HSE06 hybrid DFT predicts that the point defect Cl_O (next to 2 Ru) in hexagonal Ru2ZrBa3O9 (space group P6_3/mmc, No. 194) (1 out of 18) (remark: doubtful: the cells may differ in a second way, such as a distortion that only some of them made, so their differences needn't come from the stated change) has a D(E) averaged from about 0.4 eV below to about 0.4 eV above EF of 0.141 states/eV per atom.
r2SCAN meta-GGA predicts that the point defect Bi_Si in tetragonal Ir3Si (space group I4/mcm, No. 140) (25% Bi doping) (remark: doubtful: the average over energy may be far from the value at the Fermi level itself, and can even change the other way) has a D(E) averaged from about 0.4 eV below to about 0.4 eV above EF of 0.534 states/eV per atom.
r2SCAN+rVV10 predicts that the neutral point defect V_Ru in tetragonal Rh2RuScB (space group P4/mmm, No. 123) (30 atoms per supercell) has a D(E) averaged from about 0.4 eV below to about 0.4 eV above EF of 0.604 states/eV per atom.
r2SCAN+D3(BJ) gives rhombohedral TiWHf2C4 (space group R3m, No. 160) a D(E) averaged from about 0.4 eV below to about 0.4 eV above EF of 0.230 states/eV per atom.